* YMoC2 (space group Pnma): DFT-PBEsol shear modulus 114 GPa, Young's modulus 290 GPa
* AgCuHgSiSe4 (space group I-4), substitutional sodium on the mercury site: a hydrogen-like model (on r²SCAN's band mass) (remark: a hydrogen-like estimate) defect's acceptor level, above the valence-band top 0.04 eV, defect's deepest level, from the nearer band edge 0.04 eV
* Hf4BN2 (space group Cmcm): DFT-PBEsol bulk modulus 222 GPa
* CaZrAu2Ga2 (space group P-6m2): DFT-r2SCAN computed band gap 0.0 eV
* Ag2Ga2Se3S (space group C2): DFT-HSE06 volume 24 Å³/atom
* Hf8Zr2NiSb5 (space group I422): DFT-r2SCAN mean energy of a set of vacancies 1.81 eV
* Ti8Si (space group C2/m): DFT-r2SCAN volume 17 Å³/atom
* Rh2As (space group Fm-3m): DFT-r2SCAN volume 15 Å³/atom
* Ba2Mn2As2O (space group C2/m): DFT-r2SCAN magnetic moment 0.0 μB/atom
* Sc3Te2Se2 (space group C2/m): DFT-r2SCAN density 5.05 g/cm³, energy above competing phases 44 meV/atom, cohesive energy 4.76 eV/atom, states at Fermi level 0.43 per eV per atom
* K4CoMo3O12 (space group P-1): r²SCAN+U magnetic moment 0.0 μB/atom
* Hg7Cd24AuTe32 (space group P-42m): r²SCAN+rVV10 volume 34 Å³/atom